With r2SCAN meta-GGA, we obtain for CoRhIr2 (I4/mmm) a formation energy of 0.00 eV per atom.
Calculations on Ca2Ag4Ga3Al (P-4m2) with r2SCAN meta-GGA yield a formation energy of -0.28 eV per atom.
With r2SCAN meta-GGA, we obtain for Ca2LaZn2 (Cmcm) a formation energy of -0.19 eV per atom.
With r2SCAN+U, we obtain for CsFe(SeO3)(SeO4) (R32) a formation energy of -1.32 eV per atom.
With r2SCAN+U+rVV10, we obtain for NiSbO2I (P2_1/m) a formation energy of -1.00 eV per atom.
Calculations on KPaOS2 (P4/mmm) with r2SCAN meta-GGA yield a formation energy of -2.38 eV per atom.
With r2SCAN meta-GGA, we obtain for RbCu3O2 (P-3m1) a formation energy of -0.79 eV per atom.
Calculations on Ba7Sr4Ca (C2/m) with r2SCAN meta-GGA yield a formation energy of -0.01 eV per atom.
With r2SCAN+rVV10, we obtain for CrSeS (P-6m2) a formation energy of -0.61 eV per atom.
Calculations on La6Ni2Ga (Immm) with r2SCAN meta-GGA yield a formation energy of -0.29 eV per atom.
Calculations on BaAu4Sn (C2/m) with r2SCAN meta-GGA yield a formation energy of -0.46 eV per atom.
Calculations on MgPd2Zn10 (Fmmm) with r2SCAN meta-GGA yield a formation energy of -0.19 eV per atom.
With r2SCAN+U, we obtain for CaPu2B10O19 (C2) a formation energy of -2.95 eV per atom.
With r2SCAN meta-GGA, we obtain for Nd(SO4)Cl (P2_1/c) a formation energy of -2.39 eV per atom.
With r2SCAN meta-GGA, we obtain for Cu6GeMoS8 (F-43m) a formation energy of -0.45 eV per atom.
With r2SCAN meta-GGA, we obtain for FeIr5 (P2/m) a formation energy of -0.07 eV per atom.
With r2SCAN meta-GGA, we obtain for ScRh2In (P4/mmm) a formation energy of -0.91 eV per atom.
Calculations on Ba2PaZrO6 (P4/mmm) with r2SCAN meta-GGA yield a formation energy of -3.50 eV per atom.
With r2SCAN+U, we obtain for Ag2NpO4 (C2/m) a formation energy of -1.74 eV per atom.
With r2SCAN meta-GGA, we obtain for K2SeBr2F4 (I4/mmm) a formation energy of -1.87 eV per atom.
Calculations on LiAcUO5 (C2/c) with r2SCAN meta-GGA yield a formation energy of -3.29 eV per atom.
Calculations on CaIr2AlSi (P4/nmm) with r2SCAN meta-GGA yield a formation energy of -0.99 eV per atom.
With r2SCAN meta-GGA, we obtain for Ag3GeBr2F6 (C2/m) a formation energy of -1.62 eV per atom.
Calculations on ordered Rb0.25K0.75F (Cmmm) with r2SCAN meta-GGA yield a formation energy of -2.91 eV per atom.